Calculated properties

According to DFT-r2SCAN, orthorhombic Pd<sub>4</sub>SnSb (palladium tin antimonide) [Pnma, No. 62] has a 4d-projected local density of states at the Fermi level per eV per palladium atom of 0.16, a 5s-projected local density of states at the Fermi level per eV per tin atom of 0.054, a 5p-projected local density of states at the Fermi level per eV per tin atom of 0.27, a 5s-projected local density of states at the Fermi level per eV per antimony atom of 0.049 and a 5p-projected local density of states at the Fermi level per eV per antimony atom of 0.34.

At the DFT-r2SCAN level, tetragonal Ni<sub>9</sub>SbAs<sub>2</sub> [P4/mmm, No. 123] shows a 3d-projected local density of states at the Fermi level per eV per nickel atom of 0.92, a 5s-projected local density of states at the Fermi level per eV per antimony atom of 0.040, a 5p-projected local density of states at the Fermi level per eV per antimony atom of 0.32, a 4s-projected local density of states at the Fermi level per eV per arsenic atom of 0.049 and a 4p-projected local density of states at the Fermi level per eV per arsenic atom of 0.37.